Calculated properties

DFT (PBEsol) gives B solute at the Σ5(210)[001] STGB in bcc Mo (solute concentration at the boundary of 1 atom/0.89 nm²) (remark: only its sign in r2SCAN was checked against measurements) a Rice-Wang change in the work of separation per solute atom (negative if embrittling) (solute left where the cleavage finds it) of 0.37 eV.
RPBE predicts that Cl substituting for Ir at the Σ3 (111)[1-10] symmetric tilt grain boundary in CsCl-type IrAl (one solute atom per 0.62 nm²) (remark: not checked against measurements; the fracture surfaces are metastable) has a Rice-Wang change in the work of separation per solute atom (negative if embrittling) (solute at its most stable site on either fracture surface) of -3.94 eV.
RPBE gives S substituting for Si at the tetragonal MoSi2(110)/Ti-terminated TiN(111) coincidence interface (one impurity atom per 0.71 nm², near-coincidence match of 4:9 surface cells, in-plane rotation 0.1°, misfit accommodated by straining TiN 0.9% and 0.6%) (remark: the same calculation in r2SCAN missed its lab check; an idealized interface, with no sites tried inside the TiN; the conductor would break within itself first) a Rice-Wang change in the work of separation per solute atom (negative if embrittling) (solute on the TiN fracture surface) of -2.88 eV.
RPBE gives interfacial F in the Mo(110)/Ti-TiN(111) coincidence interface (Ti-terminated TiN) (one impurity atom per 0.98 nm², near-coincidence match of 14:13 surface cells, in-plane rotation 0.8°, misfit accommodated by straining TiN 0.2% and -2.7%) (remark: the same calculation in r2SCAN missed its lab check; an idealized interface, with no sites tried inside the TiN) a Rice-Wang change in the work of separation per solute atom (negative if embrittling) (solute on the TiN fracture surface) of -3.78 eV.
RPBE gives interfacial H at coincident Cu(111)/3C-SiC(-1-1-1) (C-terminated) (one impurity atom per 0.72 nm², near-coincidence match of 13:9 surface cells, in-plane rotation 13.9°, misfit accommodated by straining SiC -1.4% and -1.4%) (remark: the same calculation in r2SCAN missed its lab check; an idealized interface, with no sites tried inside the SiC) a Rice-Wang change in the work of separation per solute atom (negative if embrittling) (solute on the Cu fracture surface) of -0.05 eV.
DFT (PBEsol) gives C54 TiSi2 with P substituted on Ti sites at the (131) twin boundary (1 solute atom per 0.73 nm², axes chosen with a < b < c) (remark: not checked against measurements) a Rice-Wang change in the work of separation per solute atom (negative if embrittling) (solute left where the cleavage finds it) of -1.12 eV.
DFT (PBEsol) predicts that Mn at the Cu(111)/Al-terminated wurtzite AlN(0001) coincidence interface (one impurity atom per 0.72 nm², near-coincidence match of 13:9 surface cells, in-plane rotation 13.9°, misfit accommodated by straining AlN -2.2% and -2.2%) (remark: the same calculation in r2SCAN missed its lab check; an idealized interface, with no sites tried inside the AlN; the host has moments that may be an artifact; the conductor would break within itself first) has a Rice-Wang change in the work of separation per solute atom (negative if embrittling) (solute on the Cu fracture surface) of 0.13 eV.
DFT (r2SCAN) gives carbon at the Σ17 (410)[001] symmetric tilt boundary in face-centered cubic copper (solute concentration at the boundary of 1 atom/0.79 nm²) (remark: only its sign was checked against measurements) a Rice-Wang change in the work of separation per solute atom (negative if embrittling) (solute at its most stable site on either fracture surface) of -0.05 eV and a change in the work of separation per area (solute at its most stable site on either fracture surface) of -0.01 J/m².
RPBE predicts that substitutional S on Ni sites at the (101) twin boundary of MnP-type NiSi (solute concentration at the boundary of 1 atom/1.01 nm²) (remark: not checked against measurements; the fracture surfaces are metastable) has a Rice-Wang change in the work of separation per solute atom (negative if embrittling) (solute at its most stable site on either fracture surface) of -2.54 eV.
RPBE gives S at the Σ7 (321)[-111] symmetric tilt grain boundary in fcc Rh (one solute atom per 0.81 nm²) (remark: only its sign in r2SCAN was checked against measurements; a lower, rearranged form isn't counted) a Rice-Wang change in the work of separation per solute atom (negative if embrittling) (solute at its most stable site on either fracture surface) of -1.94 eV.
RPBE gives interfacial B at coincident Ru(0001)/TaN(0001) (WC type, N-terminated) (one impurity atom per 1.01 nm², near-coincidence match of 16:13 surface cells, in-plane rotation 13.9°, misfit accommodated by straining TaN 2.2% and 2.2%) (remark: the same calculation in r2SCAN missed its lab check; an idealized interface, with no sites tried inside the TaN; the fracture surfaces are metastable) a Rice-Wang change in the work of separation per solute atom (negative if embrittling) (solute on the TaN fracture surface) of -1.31 eV.
DFT (PBEsol) predicts that Cu at the Ir(111)/TiN(111) coincidence interface with Ti-terminated TiN (one impurity atom per 1.02 nm², near-coincidence match of 16:13 surface cells, in-plane rotation 13.9°, misfit accommodated by straining TiN 0.8% and 0.8%) (remark: the same calculation in r2SCAN missed its lab check; an idealized interface, with no sites tried inside the TiN; the conductor would break within itself first) has a Rice-Wang change in the work of separation per solute atom (negative if embrittling) (solute on the TiN fracture surface) of -0.03 eV.
DFT (PBEsol) gives S substituting for Ni at the Σ9 (221)[1-10] symmetric tilt grain boundary in CsCl-type NiAl (one solute atom per 0.74 nm²) (remark: not checked against measurements; the cut leaves faces that lie above the crystal's plain ones) a Rice-Wang change in the work of separation per solute atom (negative if embrittling) (solute at its most stable site on either fracture surface) of -3.13 eV.
DFT (r2SCAN) gives As substituting for Si at the coincidence interface of C54 TiSi2(001) with Ti-terminated TiN(111) (solute coverage of one atom per 1.38 nm², surface unit cells matched 7:19, relative rotation 4.2°, -3.1% and -3.6% strain on TiN, a < b < c setting) (remark: this method missed its lab check; an idealized interface, with no sites tried inside the TiN; may not be fully relaxed; the host has moments that may be an artifact; the interface was relaxed in a higher electronic state; the conductor would break within itself first) a Rice-Wang change in the work of separation per solute atom (negative if embrittling) (solute on the TiN fracture surface) of -1.19 eV and a change in the work of separation per area (solute on the TiN fracture surface) of -0.14 J/m².
DFT (PBEsol) predicts that B at the Σ3 (112)[1-10] symmetric tilt grain boundary in fcc Ir (one solute atom per 0.72 nm²) (remark: only its sign in r2SCAN was checked against measurements) has a Rice-Wang change in the work of separation per solute atom (negative if embrittling) (solute at its most stable site on either fracture surface) of -0.35 eV.
DFT (PBEsol) gives O in an interstitial site at the commensurate WSi2(110)/TiN(111) interface, WSi2 in its tetragonal form and TiN with Ti termination (one impurity atom per 0.71 nm², near-coincidence match of 4:9 surface cells, in-plane rotation 0.2°, misfit accommodated by straining TiN 1.2% and 0.4%) (remark: the same calculation in r2SCAN missed its lab check; an idealized interface, with no sites tried inside the TiN; the conductor would break within itself first) a Rice-Wang change in the work of separation per solute atom (negative if embrittling) (solute on the WSi2 fracture surface) of -0.89 eV.
RPBE gives Si on the Sc sublattice at the Σ5 (210)[001] symmetric tilt GB of Cu3Au-type Al3Sc (solute concentration at the boundary of 1 atom/1.12 nm²) (remark: not checked against measurements) a Rice-Wang change in the work of separation per solute atom (negative if embrittling) (solute at its most stable site on either fracture surface) of -0.39 eV.
DFT (PBEsol) predicts that Ti substituting for Al at the Σ5 (310)[001] symmetric tilt grain boundary in θ-CuAl2 (one solute atom per 0.91 nm²) (remark: not checked against measurements) has a Rice-Wang change in the work of separation per solute atom (negative if embrittling) (solute left where the cleavage finds it) of 0.46 eV.
DFT (r2SCAN) predicts that Co substituting for Ru at the Σ5 (310)[001] symmetric tilt grain boundary in CsCl-type RuAl (one solute atom per 0.84 nm²) (remark: not checked against measurements; the host has moments that may be an artifact) has a Rice-Wang change in the work of separation per solute atom (negative if embrittling) (solute at its most stable site on either fracture surface) of -0.61 eV, a change in the work of separation per area (solute at its most stable site on either fracture surface) of -0.12 J/m² and a free-surface segregation energy from a substitutional site in bulk RuAl (negative if bound) (solute at its most stable site on either fracture surface) of -0.75 eV.
RPBE predicts that H-doped Σ13 (31-40)[0001] symmetric tilt grain boundary in hcp Ru (solute concentration at the boundary of 1 atom/0.83 nm²) (remark: only its sign in r2SCAN was checked against measurements; the host has moments that may be an artifact) has a Rice-Wang change in the work of separation per solute atom (negative if embrittling) (solute left where the cleavage finds it) of -0.59 eV.
DFT (PBEsol) predicts that Ti substituting for Co at the coincidence interface of Si-terminated CoSi2(111) with Ta-terminated WC-type TaN(0001) (one impurity atom per 0.86 nm², near-coincidence match of 7:12 surface cells, in-plane rotation 10.9°, misfit accommodated by straining TaN -2.2% and -2.2%) (remark: the same calculation in r2SCAN missed its lab check; an idealized interface, with no sites tried inside the TaN; the conductor would break within itself first) has a Rice-Wang change in the work of separation per solute atom (negative if embrittling) (solute on the CoSi2 fracture surface) of 0.51 eV.
DFT (PBEsol) predicts that interstitial B at the metastable form of the coincidence interface of IrAl(110) with O-terminated α-quartz SiO2(0001) (one impurity atom per 1.27 nm², near-coincidence match of 10:6 surface cells, in-plane rotation 0°, misfit accommodated by straining SiO2 1.4% and -0.6%) (remark: the same calculation in r2SCAN missed its lab check; an idealized interface, with no sites tried inside the SiO2; the partner has distorted; the clean interface may be only metastable; the conductor would break within itself first; the fracture surfaces are metastable; the bare oxygen-rich face may have a lower form) has a Rice-Wang change in the work of separation per solute atom (negative if embrittling) (solute on the IrAl fracture surface) of 0.25 eV.
DFT (r2SCAN) predicts that Ti_Si at the CoSi2(111)/β-Si3N4(0001) coincidence interface (Si-terminated CoSi2) (one impurity atom per 0.49 nm², near-coincidence match of 4:1 surface cells, in-plane rotation 0°, misfit accommodated by straining Si3N4 -1.2% and -1.2%) (remark: this method missed its lab check; an idealized interface, with no sites tried inside the Si3N4; the fracture surfaces are metastable; includes a transfer of charge that parted faces wouldn't have) has a Rice-Wang change in the work of separation per solute atom (negative if embrittling) (solute on the Si3N4 fracture surface) of 0.40 eV and a change in the work of separation per area (solute on the Si3N4 fracture surface) of 0.13 J/m².
DFT (PBEsol) predicts that H at the coincidence-site interface joining Ru(0001) to TiN(001) (one impurity atom per 1.01 nm², near-coincidence match of 16:11 surface cells, in-plane rotation 4.3°, misfit accommodated by straining TiN 3.1% and -0.2%) (remark: the same calculation in r2SCAN missed its lab check; an idealized interface, with no sites tried inside the TiN) has a Rice-Wang change in the work of separation per solute atom (negative if embrittling) (solute on the Ru fracture surface) of -0.77 eV.
RPBE predicts that interstitial hydrogen at the coincidence boundary between RuAl(110) and the N-terminated TiN(111) surface (one impurity atom per 1.64 nm², near-coincidence match of 13:21 surface cells, in-plane rotation 11.3°, misfit accommodated by straining TiN 1.7% and -1.2%) (remark: the same calculation in r2SCAN missed its lab check; an idealized interface, with no sites tried inside the TiN) has a Rice-Wang change in the work of separation per solute atom (negative if embrittling) (solute on the TiN fracture surface) of -1.39 eV.
DFT (r2SCAN) predicts that Ti-for-Si substitution at the (114)[1-10] symmetric tilt grain boundary in WSi2 with the C11b structure (solute concentration at the boundary of 1 atom/0.82 nm²) (remark: not checked against measurements) has a Rice-Wang change in the work of separation per solute atom (negative if embrittling) (solute at its most stable site on either fracture surface) of -0.34 eV, a change in the work of separation per area (solute at its most stable site on either fracture surface) of -0.07 J/m² and a free-surface segregation energy from a substitutional site in bulk WSi2 (negative if bound) (solute at its most stable site on either fracture surface) of -1.82 eV.
DFT (PBEsol) predicts that Pd at the coincidence interface of Cu(111) with N-terminated WC-type TaN(0001) (one solute atom per 0.66 nm², matched at 4:3 surface cells, rotated by 30°, TaN strained by -0.6% and -0.6%) (remark: the same calculation in r2SCAN missed its lab check; an idealized interface, with no sites tried inside the TaN; the fracture surfaces are metastable) has a Rice-Wang change in the work of separation per solute atom (negative if embrittling) (solute on the Cu fracture surface) of -0.11 eV.
RPBE gives tantalum at the coincidence-site-lattice interface between ruthenium (0001) and titanium (0001) (A = 1.01 nm² per solute, coincidence lattice of 16:13 surface meshes, azimuthal rotation 13.9°, Ti strained by 2.2% and 2.2%) (remark: the same calculation in r2SCAN missed its lab check; an idealized interface, with no sites tried inside the Ti; the conductor would break within itself first) a Rice-Wang change in the work of separation per solute atom (negative if embrittling) (solute on the Ti fracture surface) of 2.94 eV.
DFT (r2SCAN) gives B in an interstitial site at the Si-terminated CoSi2(111)–Ru(0001) coincidence boundary (A = 0.86 nm² per solute, coincidence lattice of 7:13 surface meshes, azimuthal rotation 5.2°, Ru strained by 2% and 2%) (remark: this method missed its lab check; an idealized interface, with no sites tried inside the Ru; the conductor would break within itself first) a Rice-Wang change in the work of separation per solute atom (negative if embrittling) (solute on the Ru fracture surface) of -0.11 eV and a change in the work of separation per area (solute on the Ru fracture surface) of -0.02 J/m².
DFT (PBEsol) gives Cl replacing Co at the coincidence heterointerface of CoSi(001) in the B20 structure and the Ti-terminated (111) face of TiN (one impurity atom per 1.15 nm², near-coincidence match of 6:15 surface cells, in-plane rotation 0°, misfit accommodated by straining TiN 1.5% and -2.4%) (remark: the same calculation in r2SCAN missed its lab check; an idealized interface, with no sites tried inside the TiN; the interface was relaxed in a higher electronic state; the conductor would break within itself first) a Rice-Wang change in the work of separation per solute atom (negative if embrittling) (solute on the TiN fracture surface) of -5.27 eV.